DFT results

At the an optimally tuned hybrid (PBE-based) level, Ba6CdSn3Nb2O18 (I4/m) shows a short-range HFX fraction αSR (tuned) of 24.3 % and a spread of the Wannier function used for tuning of 1.39 Å².
According to an optimally tuned hybrid (PBE-based), BiAlCl6 (P-31c) has a short-range HFX fraction αSR (tuned) of 40.7 % and a spread of the Wannier function used for tuning of 1.38 Å².
At the an optimally tuned hybrid (PBE-based) level, Sn3K3Sb2As (Cmc21) shows a short-range HFX fraction αSR (tuned) of 29.3 % and a spread of the Wannier function used for tuning of 6.10 Å².
According to an optimally tuned hybrid (PBE-based), cubic double perovskite WCdSr2O6 (Fm-3m) has a short-range HFX fraction αSR (tuned) of 22.7 % and a spread of the Wannier function used for tuning of 1.18 Å².
According to an optimally tuned hybrid (PBE-based), cadmium silicon phosphide chalcopyrite has a short-range HFX fraction αSR (tuned) of 22.7 % and a spread of the Wannier function used for tuning of 3.11 Å².
According to an optimally tuned hybrid (PBE-based), CdSiTeO6 (P312) has a short-range HFX fraction αSR (tuned) of 28.1 % and a spread of the Wannier function used for tuning of 0.84 Å².
According to an optimally tuned hybrid (PBE-based), Lu4Nb3VO16 (C2) has a short-range HFX fraction αSR (tuned) of 24.4 % and a spread of the Wannier function used for tuning of 1.07 Å².
According to an optimally tuned hybrid (PBE-based), calcite-type InBO3 (R-3c) has a short-range HFX fraction αSR (tuned) of 29.6 % and a spread of the Wannier function used for tuning of 0.89 Å².
At the an optimally tuned hybrid (PBE-based) level, NbBa2TlO6 (Fm-3m) shows a short-range HFX fraction αSR (tuned) of 20.5 % and a spread of the Wannier function used for tuning of 1.66 Å².
According to an optimally tuned hybrid (PBE-based), PbICl (Pnma) has a short-range HFX fraction αSR (tuned) of 35.5 % and a spread of the Wannier function used for tuning of 3.55 Å².
At the an optimally tuned hybrid (PBE-based) level, AgRb2AsCl6 (Fm-3m) shows a short-range HFX fraction αSR (tuned) of 37.7 % and a spread of the Wannier function used for tuning of 8.24 Å².
At the an optimally tuned hybrid (PBE-based) level, ZnSiP2 (zinc silicon phosphide) (Pna21) shows a short-range HFX fraction αSR (tuned) of 24.9 % and a spread of the Wannier function used for tuning of 2.97 Å².
According to an optimally tuned hybrid (PBE-based), KInCl4 (I41/a) has a short-range HFX fraction αSR (tuned) of 44.9 % and a spread of the Wannier function used for tuning of 1.36 Å².
At the an optimally tuned hybrid (PBE-based) level, ReNa3O2N2 (Fmm2) shows a short-range HFX fraction αSR (tuned) of 27.3 % and a spread of the Wannier function used for tuning of 3.71 Å².
At the an optimally tuned hybrid (PBE-based) level, InS (Pbca) shows a short-range HFX fraction αSR (tuned) of 24.2 % and a spread of the Wannier function used for tuning of 2.67 Å².
According to an optimally tuned hybrid (PBE-based), InZnCsCl4 (Pnma) has a short-range HFX fraction αSR (tuned) of 53.9 % and a spread of the Wannier function used for tuning of 2.56 Å².
At the an optimally tuned hybrid (PBE-based) level, WS4 (C2) shows a short-range HFX fraction αSR (tuned) of 9.0 % and a spread of the Wannier function used for tuning of 4.16 Å².
At the an optimally tuned hybrid (PBE-based) level, cotunnite-type SnCl2 (Pnma) shows a short-range HFX fraction αSR (tuned) of 34.5 % and a spread of the Wannier function used for tuning of 1.88 Å².
According to an optimally tuned hybrid (PBE-based), chalcopyrite silver aluminum selenide has a short-range HFX fraction αSR (tuned) of 35.4 % and a spread of the Wannier function used for tuning of 2.40 Å².
According to an optimally tuned hybrid (PBE-based), CaNb2O6 (calcium metaniobate) (P-3) has a short-range HFX fraction αSR (tuned) of 23.2 % and a spread of the Wannier function used for tuning of 1.13 Å².
According to an optimally tuned hybrid (PBE-based), PbMoO4 (I41/amd) has a short-range HFX fraction αSR (tuned) of 21.3 % and a spread of the Wannier function used for tuning of 1.13 Å².
According to an optimally tuned hybrid (PBE-based), zinc-blende aluminum antimonide has a short-range HFX fraction αSR (tuned) of 26.6 % and a spread of the Wannier function used for tuning of 3.82 Å².
At the an optimally tuned hybrid (PBE-based) level, ThTeO5 (Immm) shows a short-range HFX fraction αSR (tuned) of 27.2 % and a spread of the Wannier function used for tuning of 0.95 Å².
According to an optimally tuned hybrid (PBE-based), LuAgS2 (R-3m) has a short-range HFX fraction αSR (tuned) of 26.7 % and a spread of the Wannier function used for tuning of 2.35 Å².